Simulation summary

Crystal; Functional; Remark; k_hop,down per path (T = 25 °C) [s⁻¹]; k_hop,down per path (T = 100 °C) [s⁻¹]; k_hop,down per path (T = 250 °C) [s⁻¹]; k_hop,down per path (T = 400 °C) [s⁻¹]
isolated Sb atom adsorbed at the B-type ledge of Au(111) (triangular microfacet geometry); transition-state theory on RPBE with r2SCAN+rVV10's prefactor; the same calculation in r2SCAN+rVV10 missed its lab check on barriers; 43; 6400; 1.9e+06; 4.5e+07
single Au adatom at an A step (with a square microfacet) of Re(0001); transition-state theory on PBEsol with r2SCAN+rVV10's prefactor; the same calculation in r2SCAN+rVV10 missed its lab check on barriers; 3.5e+08; 1.8e+09; 1.2e+10; 3.3e+10
Mg/Ag(100), single adatom at a close-packed step; transition-state theory on RPBE with r2SCAN+rVV10's prefactor; the same calculation in r2SCAN+rVV10 missed its lab check on barriers; 660000; 1.7e+07; 6.6e+08; 5.1e+09
single Mo adatom at an A step (with a square microfacet) of Mg(0001); transition-state theory on RPBE with r2SCAN+rVV10's prefactor; "the same calculation in r2SCAN+rVV10 missed its lab check on barriers; the adatom is metastable, as it's lower once it enters or rearranges the surface"; 380000; 8.4e+06; 2.9e+08; 2e+09
isolated Ir atom adsorbed at the B-type ledge of Pd(111) (triangular microfacet geometry); transition-state theory on r2SCAN+rVV10 with PBEsol's prefactor; "this method missed its lab check on barriers; the adatom is metastable, as it's lower once it enters or rearranges the surface; the slab's magnetism may be an artefact"; 170; 18000; 3.7e+06; 7e+07
Mn/Ta(110), single adatom at a close-packed step; transition-state theory on r2SCAN+rVV10 with PBEsol's prefactor; "this method missed its lab check on barriers; functionals disagree on its spin; the slab's magnetism may be an artefact"; 0.0064; 5.5; 12000; 880000